Calculated properties

## Bi1 I1 Se1 (space group P6₃mc)
PET-OMAD-S+D3(BJ) (machine-learned potential) results
C44: 15.89 GPa
ν_VRH: 0.285